First-principles data

1. K4Mg4SbAs3 (I4mm): DFT (LDA) (remark: doubtful) directionally averaged hole effective mass (harmonic mean) 0.580 mₑ